First-principles data

compound  space group  system  theory  remark  result
Ag4SeF2  I4/mmm  -  M06-SX  -  calculated lowest direct band-gap energy E_dir 3.347 eV
Al5Zn  Pmma, No. 51  -  DFT (PBEsol)  -  softest optical mode frequency at q = 0 (negative if unstable) 68.68 cm⁻¹
MoTe4V  P-3m1, No. 164  under biaxial strain of -2% in the (0001) plane  r²SCAN+rVV10  -  volume per atom 25.3 Å³ per atom
AgIrNi4  P3m1, No. 156  -  TPSS  doubtful: it includes the strain energy of another functional's geometry  formation energy 0.21 eV atom⁻¹
yttrium oxytungstate  C2/m, No. 12  -  DFT (PBEsol)  doubtful  m_e* 1.43 mₑ
CoFe2Ge8Ni  Immm, No. 71  -  DFT (PBEsol)  -  volume per atom 16.4 Å³ per atom
Au4V  C2/m, No. 12  under biaxial strain of +3% in the (100) plane  MACE-MPA-0 (machine-learned potential)  -  E_strain 11.85 meV/atom; mean biaxial stress (tension positive) 3.376 GPa
TaRhNi4  F-43m  -  HSE06 hybrid DFT  -  softest optical mode frequency at q = 0 (negative if unstable) 128.5 cm⁻¹